* In7NP6 (#160): SevenNet-l3i5 (machine-learned potential) formation energy from the elements -0.11 eV/atom
* Al2Sn2Se3S (#42), uniaxial strain ∥ [010]: -1.5%: PBEsol D(E) averaged from about 0.2 eV below to about 0.2 eV above EF 0.255 states/eV per atom, strain energy 0.450 meV/atom, uniaxial stress (+ tensile, − compressive) -0.462 GPa
* Te2Se (#160), at 1 GPa: r2SCAN+D3(BJ) (remark: without LO-TO splitting) highest optical phonon frequency at Γ 207 1/cm
* Zn6TiO8 (#225), uniaxial strain ∥ [111]: +1.5%: r²SCAN calculated direct gap Eg,dir 2.088 eV
* KHClI (#6), at 8 GPa: SCAN+rVV10 volume per atom 22.1 Å^3/atom
* Ga2BP3 (#119), with the lattice vectors of Al2BP3: PBEsol calculated direct gap Eg,dir 0.631 eV
* Nb7Ge (#200): PBEsol isotropic Poisson ratio (VRH) 0.329, isotropic aggregate VP 5.667 km s⁻¹, transverse sound velocity vt of the polycrystalline aggregate 2.863 km s⁻¹, elastic-constant Debye temperature TD 369.7 K
* In2AlGaSe4 (#1): r²SCAN (remark: without LO-TO splitting) highest optical phonon frequency at Γ 382 1/cm
* Mg2Si3 (#58): rev-vdW-DF2 (remark: doubtful: the cell isn't fully relaxed) formation energy from the elements 0.32 eV/atom
* Ta2PtGa3 (#166): r²SCAN formation energy from the elements -0.41 eV/atom
* CaTi2O4-type magnesium aluminium oxide, +2.25% [100] uniaxial strain, lateral dimensions fixed: HSE06+BSE refractive index at 589 nm including excitonic effects 1.814 [experiment: unstrained MgAl2O4 (cubic spinel, Fd-3m): refractive index 1.72 (ceramic)]
* w-boron nitride (#186), +0.5% isotropic strain within the (11-20) plane: r²SCAN calculated Eg 5.71 eV [experiment: unstrained BN (h-BN, P63/mmc): band gap 5.9 eV (approximate)]
* Al3Ga2PAs4 (#44): PBEsol lowest q = 0 optical phonon frequency ν_opt (minus sign if imaginary) 65.34 1/cm
* Hf2Ru (I4/mmm): r²SCAN D(E) averaged from about 0.2 eV below to about 0.2 eV above EF 0.930 states/eV per atom, mean carrier speed at the Fermi energy 3.577 10⁵ m/s, ħω_p (directional average) 4.636 eV, in-plane Drude plasma frequency 5.159 eV, ħω_p,c 3.351 eV, bulk resistivity × MFP, directional mean 10.13 10⁻¹⁶ Ω m²
* Ca6GeO8 (#225): r²SCAN formation energy from the elements -2.98 eV/atom
* InGaS2 (#160): SevenNet-l3i5+D3(BJ) (machine-learned potential) Hill-averaged shear modulus GH 12.68 GPa, VRH Young's modulus 33.78 GPa, elastic tensor component C11 79.30 GPa, elastic tensor component C12 37.32 GPa, elastic tensor component C13 13.07 GPa, elastic tensor component C33 42.25 GPa
* Sc8Zr2ZnHg (#139): HSEsol volume per atom 22.7 Å^3/atom
* Mg2CdZn2O5 (#119): PBEsol conduction-band effective mass 0.21 m0
* PtAl (#129): PBEsol volume per atom 14.6 Å^3/atom
* Zn3AsCl3 (#6): r2SCAN+rVV10 (remark: doubtful: it includes the strain energy of another functional's geometry) formation energy from the elements -0.95 eV/atom
* AlB3N3As (#160): BEEF-vdW D(E) averaged from about 0.2 eV below to about 0.2 eV above EF 0.110 states/eV per atom
* Pb2MnTeO6 (#225): SCAN (remark: not the ground state) largest local spin magnetic moment μ_spin 4.505 μB
* Fr2Na2TeSe (#74): r²SCAN conduction-band effective mass 0.22 m0
* ZrCo2P2 (#164), at 1.5 GPa: MACE-MPA-0 (machine-learned potential) (remark: without LO-TO splitting) highest optical phonon frequency at Γ 381 1/cm